Computed values

| crystal | system | functional | remark | result |
|---|---|---|---|---|
| gas-phase proton-transfer reaction SiH2I2 + HCl → SiH2ClI + HI | - | ωB97M-V//ωB97X-D3(BJ) | this method missed its lab check on activation energies | activation enthalpy ΔH‡ at 298 K for the singlet pathway from isolated reactants 140.7 kJ mol⁻¹ |
| gas-phase proton-transfer reaction Ga(CH3)3 + HI → Ga(CH3)2I + CH4 | - | PBE0-D3(BJ)//ωB97X-D3(BJ) | the same calculation in ωB97M-V missed its lab check on activation energies | activation enthalpy ΔH‡ at 298 K for the singlet pathway from isolated reactants 0.6 kJ mol⁻¹ |
| abstraction Al(CH3)3(g) + OH(g) → Al(CH2)(CH3)2(g) + H2O(g) | - | r²SCAN-D4//ωB97X-D3(BJ) | the same calculation in ωB97M-V missed its lab check on activation energies; the saddle lies below the separated products | H(TS) − H(separated reactants) at 298 K on the doublet (S = 1/2) surface -130.1 kJ mol⁻¹ |
| gas-phase reaction AlCl2(NEtMe) → AlCl2(NHMe) + C2H4 | - | PBE0-D3(BJ) | not checked against measurements | one-step activation enthalpy at 298 K 298.9 kJ mol⁻¹; one-step entropy change on activation at 298 K and 1 bar -4 J/(mol K) |
| gas-phase reaction SiCl3(OiPr) → SiHCl3 + Me2CO | - | PBE0-D3(BJ) | not checked against measurements | one-step activation enthalpy at 298 K 275.6 kJ mol⁻¹; one-step entropy change on activation at 298 K and 1 bar -7 J/(mol K) |
| gas-phase proton-transfer reaction SiH4 + HI → SiH3I + H2 | - | PBE0-D3(BJ)//ωB97X-D3(BJ) | the same calculation in ωB97M-V missed its lab check on activation energies | activation enthalpy ΔH‡ at 298 K for the singlet pathway from isolated reactants 137.4 kJ mol⁻¹ |
| abstraction RhH(CO)4(g) + CH3(g) → Rh(CO)4(g) + CH4(g) | - | r²SCAN-D4//ωB97X-D3(BJ) | the same calculation in ωB97M-V missed its lab check on activation energies | H(TS) − H(separated reactants) at 298 K on the doublet (S = 1/2) surface -6.8 kJ mol⁻¹ |
| gas-phase reaction HfCpCl3 + Si(NH2)(OSiH3)3 → Hf(NHSi(OSiH3)3)Cl3 + CpH | second reactant: a molecular model of an amino group on oxide; surface modeled: silicon oxynitride | PW6B95-D3(BJ)//ωB97X-D3(BJ) | not checked against measurements; another of the model's groups binds in the highest saddle, which may lie too low | activation enthalpy ΔH‡ at 298 K for the singlet pathway from isolated reactants 73.2 kJ mol⁻¹ |
| the gas-phase silylation MoO2F2 + Si2H6 → MoO2(SiH3)F + SiH3F | - | PBE0-D3(BJ)//ωB97X-D3(BJ) | not checked against measurements | activation enthalpy ΔH‡ at 298 K for the singlet pathway from isolated reactants 118.1 kJ mol⁻¹ |
| gas-phase reaction SnH3(NiPr2) → SnH2 + HNiPr2 | - | CCSD(T)//PBE0-D3(BJ) | not checked against measurements | one-step activation enthalpy at 298 K 175.6 kJ mol⁻¹ |
| ligand-exchange pathway from Sn(CH3)4 + AlH3 to SnH(CH3)3 + AlH2(CH3) in the gas phase | - | r²SCAN-D4//ωB97X-D3(BJ) | not checked against measurements | activation enthalpy ΔH‡ at 298 K for the singlet pathway from isolated reactants 2.8 kJ mol⁻¹ |
| the gas-phase reaction Bi(OEt)3 → BiH(OEt)2 + MeCHO | - | r²SCAN-D4//PBE0-D3(BJ) | not checked against measurements | one-step activation enthalpy at 298 K 135.9 kJ mol⁻¹ |
| gas-phase proton-transfer reaction Rh(CH2CHCH2)3 + HCOOH → Rh(CH2CHCH2)2(HCOO) + CH3CHCH2 | - | PW6B95-D3(BJ)//ωB97X-D3(BJ) | the same calculation in ωB97M-V missed its lab check on activation energies; part of the path wasn't followed, so the barrier may be higher | activation enthalpy ΔH‡ at 298 K for the singlet pathway from isolated reactants 54.2 kJ mol⁻¹ |
| the gas-phase reaction Si(NMe2)3(OEt) → Si(NMe2)3(OH) + C2H4 | - | ωB97M-V//PBE0-D3(BJ) | not checked against measurements | one-step activation enthalpy at 298 K 267.5 kJ mol⁻¹; single-step Gibbs free energy barrier at 298 K and 1 bar 266 kJ mol⁻¹; single-step Gibbs free energy barrier at 500 K and 1 bar 265 kJ mol⁻¹; single-step Gibbs free energy barrier at 700 K and 1 bar 264 kJ mol⁻¹ |
| gas-phase abstraction Pt(MeCp)(CH3)3 + H → Pt(MeCp)(CH2)(CH3)2 + H2 | - | ωB97M-V//ωB97X-D3(BJ) | this method missed its lab check on activation energies | H(TS) − H(separated reactants) at 298 K on the doublet (S = 1/2) surface 26.9 kJ mol⁻¹ |
| gas-phase reaction Al(tBu)3 → AlH(tBu)2 + Me2C=CH2 | - | CCSD(T)//PBE0-D3(BJ) | the same calculation in ωB97M-V missed its lab check | one-step activation enthalpy at 298 K 128.0 kJ mol⁻¹ |
| the gas-phase reaction Se(OtBu)2 → Se(OH)(OtBu) + Me2C=CH2 | - | ωB97M(2)//PBE0-D3(BJ) | not checked against measurements | one-step activation enthalpy at 298 K 224.2 kJ mol⁻¹ |
| gas-phase reaction SiF3(NEt2) → SiHF3 + EtN=CHMe | - | r²SCAN-D4//PBE0-D3(BJ) | not checked against measurements | one-step activation enthalpy at 298 K 275.4 kJ mol⁻¹ |
| gas-phase reaction Al(N(CH3)2)2(MeCp) → AlH(N(CH3)2)2 + cyclo[C(CH2)CHCHCHCH] | - | rev-vdW-DF2//PBE0-D3(BJ) | the same calculation in ωB97M-V missed its lab check on main-group barriers; a bond opens before this saddle, over an unknown barrier | ΔH‡(298 K), single step 172.3 kJ mol⁻¹ |
| gas-phase abstraction Cu(acac)2 + OH → Cu(CH3C(O)CHC(CH2)O)(acac) + H2O | acac: acetylacetonate | ωB97M-V//ωB97X-D3(BJ) | this method missed its lab check on activation energies | H(TS) − H(separated reactants) at 298 K on the triplet (S = 1) surface -6.3 kJ mol⁻¹ |
| gas-phase reaction GaMe2(OiPr) → GaMe2(OH) + propene | - | r²SCAN-D4//PBE0-D3(BJ) | not checked against measurements | one-step activation enthalpy at 298 K 240.0 kJ mol⁻¹ |
| gas-phase reaction Mo(MeCp)(CO)2(NO) + H2 → MoH(CO)2(NO) + MeCpH | - | r²SCAN-D4//PBE0-D3(BJ) | not checked against measurements; the saddle lies below the separated products; oxidative addition wasn't searched | single-step enthalpy of the transition state relative to separated reactants at 298 K 213.8 kJ mol⁻¹ |
| gas-phase reaction Si(CH3)2(N(CH3)2)2 + SiH3NHSiH3 → Si(CH3)2(N(CH3)2)(N(SiH3)2) + HN(CH3)2 | second reactant: a molecular model of an imide bridge; surface modeled: silicon nitride | PW6B95-D3(BJ)//ωB97X-D3(BJ) | not checked against measurements | activation enthalpy ΔH‡ at 298 K for the singlet pathway from isolated reactants 95.2 kJ mol⁻¹ |
| gas-phase reaction SnH3(NiPr2) → SnH4 + iPrN=CMe2 | - | r²SCAN-D4//PBE0-D3(BJ) | not checked against measurements | one-step activation enthalpy at 298 K 216.4 kJ mol⁻¹ |
| gas-phase abstraction TiCpCl3 + CH3 → TiCpCl2 + CH3Cl | - | ωB97M-V//ωB97X-D3(BJ) | this method missed its lab check on activation energies | H(TS) − H(separated reactants) at 298 K on the doublet (S = 1/2) surface 43.7 kJ mol⁻¹ |
| gas-phase reaction CH3C(CH2)OH → CH2CCH2 + H2O | - | PBE0-D3(BJ) | the same calculation in ωB97M-V missed its lab check on main-group barriers | ΔH‡(298 K), single step 324.6 kJ mol⁻¹; activation entropy of an individual reaction step at 298 K and 1 bar 8 J/(mol K) |
| gas-phase oxidative addition of H2 to RhCl(CO) to form RhH2Cl(CO) | - | PW6B95-D3(BJ)//ωB97X-D3(BJ) | the same calculation in ωB97M-V missed its lab check on activation energies | H(TS) − H(separated reactants) at 298 K on the triplet (S = 1) surface 119.9 kJ mol⁻¹ |
| gas-phase reaction BCl2(NHEt) → BHCl2 + HN=CHMe | - | r²SCAN-D4//PBE0-D3(BJ) | not checked against measurements | one-step activation enthalpy at 298 K 230.2 kJ mol⁻¹ |
| the gas-phase reaction VCp2 + HF → VCpF + CpH | - | ωB97M-V//PBE0-D3(BJ) | not checked against measurements; the saddle lies below the separated products; the barrier from the reactants' complex may be much higher | single-step enthalpy of the transition state relative to separated reactants at 298 K 66.0 kJ mol⁻¹; activation Gibbs energy ΔG‡ at 298 K and 1 bar for a single step, with separated reactants as the zero of energy 98 kJ mol⁻¹; activation Gibbs energy ΔG‡ at 500 K and 1 bar for a single step, with separated reactants as the zero of energy 121 kJ mol⁻¹; activation Gibbs energy ΔG‡ at 700 K and 1 bar for a single step, with separated reactants as the zero of energy 144 kJ mol⁻¹ |
| gas-phase oxidative addition of Si2H6 to Ir(CH2CHCH2)(CO)3 to form Ir(CH2CHCH2)(SiH3)2(CO)3 | - | ωB97M-V//ωB97X-D3(BJ) | this method missed its lab check on activation energies; part of the path wasn't followed, so the barrier may be higher | activation enthalpy ΔH‡ at 298 K for the singlet pathway from isolated reactants 66.9 kJ mol⁻¹ |
| gas-phase reaction As(OMe)3 + H2O → As(OH)(OMe)2 + MeOH | - | ωB97M(2)//PBE0-D3(BJ) | not checked against measurements; the barrier from the reactants' complex may be much higher | single-step enthalpy of the transition state relative to separated reactants at 298 K 100.2 kJ mol⁻¹ |
| the gas-phase silylation NbF5 + SiHCl3 → Nb(SiCl3)F4 + HF | - | ωB97M-V//ωB97X-D3(BJ) | not checked against measurements | activation enthalpy ΔH‡ at 298 K for the singlet pathway from isolated reactants 172.0 kJ mol⁻¹ |